hexagonal TiMoCo$_{6}$ (space group P-6m2) by GGA-PBEsol → volume per atom 11.0 Å^3/atom
trigonal TiW$_{3}$Al$_{2}$C$_{2}$ (space group P3m1) by r²SCAN → frequency of the lowest Γ-point optical mode (negative values denote imaginary frequencies) 65.50 cm-1